Computed values

SnSi5 in P-3m1, point defect P_Si (site 3 of 5), doped with 10% phosphorus | PBEsol | electronic density of states near the Fermi level (within about 0.4 eV) 0.157 states/eV per atom
TiZrHf2N4 in Cmmm, point defect O_N (next to 4 Hf, 1 Ti and 1 Zr), doped with 25% oxygen | r2SCAN | electronic density of states near the Fermi level (within about 0.4 eV) 0.357 states/eV per atom
MgCePd in P-62m, Cu substituting for Pd (9-fold site), 1 in 9 | PBEsol | electronic density of states near the Fermi level (within about 0.4 eV) 3.115 states/eV per atom | spin polarization P close to the Fermi level 46.96 % | net spin magnetization integrated over the cell 6.699 Bohr magnetons | maximum local spin moment 0.629 Bohr magnetons
Si6CGe5 in Cm | r2SCAN | electronic density of states near the Fermi level (within about 0.4 eV) 0.071 states/eV per atom
Ta6CN2 in P312 | vdW-DF | electronic density of states near the Fermi level (within about 0.4 eV) 0.311 states/eV per atom
KRbCrF6 in F-43m | PBEsol (remark: doubtful) | electronic density of states near the Fermi level (within about 0.4 eV) 0.424 states/eV per atom | spin polarization P close to the Fermi level 100 %
TiNb2Ta2C5 in Cm, neutral point defect V_C (site 1 of 5), 30 atoms/cell | PBE | electronic density of states near the Fermi level (within about 0.4 eV) 0.336 states/eV per atom
CuAl2-type In2Ag | LDA | electronic density of states near the Fermi level (within about 0.4 eV) 0.404 states/eV per atom
MoWTi2S8 in Pmm2 | LDA (remark: doubtful: the average over energy may be far from the value at the Fermi level itself, and can even change the other way) | electronic density of states near the Fermi level (within about 0.4 eV) 0.546 states/eV per atom
Cu2TiHfSi4 in P4mm | PBE (remark: doubtful) | electronic density of states near the Fermi level (within about 0.4 eV) 0.372 states/eV per atom
Sn5C3 in P-43m, point defect Ga_Sn (4-fold site), site fraction 1/20 | PBE (remark: doubtful) | electronic density of states near the Fermi level (within about 0.4 eV) 0.304 states/eV per atom
hexagonal dipalladium silicide | PBE | electronic density of states near the Fermi level (within about 0.4 eV) 0.207 states/eV per atom
TaWN2 in Pmm2, neutral H interstitial, 24-atom cell | PBE | electronic density of states near the Fermi level (within about 0.4 eV) 0.402 states/eV per atom
mercury thiochromite in I41/amd | PBEsol (remark: doubtful) | electronic density of states near the Fermi level (within about 0.4 eV) 0.092 states/eV per atom | spin polarization P close to the Fermi level 39.39 %
Hg2Pt in P4/mmm, point defect Co_Pt, site fraction 1/8 | r2SCAN (remark: doubtful) | electronic density of states near the Fermi level (within about 0.4 eV) 0.336 states/eV per atom
molybdenum mononitride in P63/mmc, neutral point defect V_N, 32 atoms/cell | PBE | electronic density of states near the Fermi level (within about 0.4 eV) 0.410 states/eV per atom
ordered MoSe0.75Te1.25 in Pm, point defect W_Mo (site 3 of 4), site fraction 1/8 | rVV10 | electronic density of states near the Fermi level (within about 0.4 eV) 0.362 states/eV per atom
Zn3Ti3N in Fd-3m | PBEsol | electronic density of states near the Fermi level (within about 0.4 eV) 0.706 states/eV per atom
Cu2SrO3 in Cmmm, neutral point defect Li_i, 36 atoms/cell | WC | electronic density of states near the Fermi level (within about 0.4 eV) 0.307 states/eV per atom
Ni2TiSrSb2 in R3m, neutral point defect V_Sr, 24 atoms/cell | PBEsol (remark: doubtful: the average over energy may be far from the value at the Fermi level itself, and can even change the other way) | electronic density of states near the Fermi level (within about 0.4 eV) 0.316 states/eV per atom
CoNi4Si10 in I4/mmm | TPSS | electronic density of states near the Fermi level (within about 0.4 eV) 0.231 states/eV per atom
Fe3Co3Ni2Pd in P31m | PBEsol | electronic density of states near the Fermi level (within about 0.4 eV) 1.200 states/eV per atom | spin polarization P close to the Fermi level -51.72 % | maximum local spin moment 2.509 Bohr magnetons | formation energy referenced to the P3m1 phases of FeCoPd and FeCoNi 5.953 meV atom⁻¹
cubic Laves phase Al2Lu | PBEsol | electronic density of states near the Fermi level (within about 0.4 eV) 0.503 states/eV per atom
TaVO4 in I-4m2 | PBEsol (remark: doubtful) | electronic density of states near the Fermi level (within about 0.4 eV) 0.473 states/eV per atom | spin polarization P close to the Fermi level 90.18 %
SnCuO2 in Pm | PBE | electronic density of states near the Fermi level (within about 0.4 eV) 0.346 states/eV per atom
Ti4CN3 in R-3m | PBE | electronic density of states near the Fermi level (within about 0.4 eV) 0.377 states/eV per atom
MgBa2 in I4/mcm | PBEsol | electronic density of states near the Fermi level (within about 0.4 eV) 1.489 states/eV per atom
ThNi2 in Fd-3m | PBEsol | electronic density of states near the Fermi level (within about 0.4 eV) 0.996 states/eV per atom
IrRu in P-6m2, point defect Fe_Ru, doped with 8.33% iron | PBEsol | electronic density of states near the Fermi level (within about 0.4 eV) 0.946 states/eV per atom | spin polarization P close to the Fermi level 1.72 % | net spin magnetization integrated over the cell 2.274 Bohr magnetons | maximum local spin moment 2.258 Bohr magnetons
ordered W0.875Mo0.125 in P-4m2 | PBE+SOC | electronic density of states near the Fermi level (within about 0.4 eV) 0.435 states/eV per atom
Nb2CaBaO6 in P4mm | PBE | electronic density of states near the Fermi level (within about 0.4 eV) 0.276 states/eV per atom
Cd2TeS in P4/mmm | PBE | electronic density of states near the Fermi level (within about 0.4 eV) 0.225 states/eV per atom